CoFe3(110) surface (P4/mmm), thickness t = 5.9 Å / PBEsol / DOS near EF (about ±0.2 eV) 0.862 states/eV per atom / degree of spin polarisation around EF -48.37 % / maximum local spin moment 2.678 Bohr magnetons
PdNiGe(100) surface (Pmn21), thickness t = 5.8 Å / r²SCAN / DOS near EF (about ±0.2 eV) 0.591 states/eV per atom
Nb3Mo4(001) surface (C2/m), thickness t = 21.3 Å / r2SCAN+rVV10 / DOS near EF (about ±0.2 eV) 0.687 states/eV per atom
LaGa2, (10-11)-oriented film, ~9 Å thick, outermost Ga replaced by Pd / PBE / DOS near EF (about ±0.2 eV) 0.829 states/eV per atom